First-principles data

DFT-r2SCAN predicts that Ru4B5P (P-6m2) has a formation energy of -0.28 eV/atom.

Experimentally, Bi2O3 (P21/c) has a formation enthalpy of -1.183 eV/atom (298 K). DFT-r2SCAN predicts that Bi2O3 (#36) has a formation energy of -1.17 eV/atom.

r2SCAN+rVV10 predicts that Hf4C3Br2 (R-3m) has a formation energy of -1.26 eV/atom.

r2SCAN+rVV10 gives VOF2 (#9) a formation energy of -3.01 eV/atom.

DFT-r2SCAN predicts that Ca2SbF4 (#166) has a formation energy of -3.60 eV/atom.

r2SCAN+U gives Ag3Co2F7 (Imm2) a formation energy of -1.72 eV/atom.

PBE0 gives Lu3Ga2B3O12 (#230) a formation energy of -2.77 eV/atom.

r2SCAN+rVV10 gives KCaAs (#187) a formation energy of -0.76 eV/atom.

vdW-DF-cx gives La2PoI2 (#164) a formation energy of -1.35 eV/atom.

DFT-r2SCAN predicts that NaReO3 (#167) has a formation energy of -1.85 eV/atom.

DFT-r2SCAN predicts that CsCrO2 (#82) has a formation energy of -1.89 eV/atom.

Experimentally, CaFe2O4 (Pnma) has a formation enthalpy of -363.37 kcal/mol, or -2.251 eV/atom (298 K). r2SCAN+U gives CaFe2O4 (#160) a formation energy of -2.08 eV/atom.

r2SCAN+D4 gives YAc3Te6 (#167) a formation energy of -1.81 eV/atom.

DFT-PBE predicts that NaYS2 (#166) has a formation energy of -1.88 eV/atom.

r2SCAN+rVV10 predicts that V2MoO6F4 (#36) has a formation energy of -2.54 eV/atom.

DFT-r2SCAN gives LiInSe2 (#21) (spin polarization neglected) a formation energy of -1.05 eV/atom.

DFT-r2SCAN predicts that Hf3AlN (#63) has a formation energy of -1.07 eV/atom.

r2SCAN+U gives Tl2ZnCrF6 (#123) a formation energy of -2.38 eV/atom.

DFT-r2SCAN gives LiBC3 (#69) a formation energy of -0.22 eV/atom.

DFT-r2SCAN gives YbLuGa4 (#164) a formation energy of -0.63 eV/atom.

DFT-r2SCAN gives RbNaCdSe2 (#156) a formation energy of -1.12 eV/atom.

DFT-PBE predicts that Na5LiO2Te (#123) has a formation energy of -1.08 eV/atom.

r2SCAN+rVV10 predicts that BaThBr6 (#148) has a formation energy of -2.12 eV/atom.

r2SCAN+rVV10 gives Te2Se (C2) a formation energy of -0.02 eV/atom.